Simulation summary

Formula  Space group  System  Method  Largest lasting moment of a d shell in the paramagnet [μB]  Largest instantaneous moment of a d shell [μB]
tetragonal AlMn  I4$_{1}$/amd  (101) surface, 6.6 Å film  PBEsol+DMFT  3.461  3.596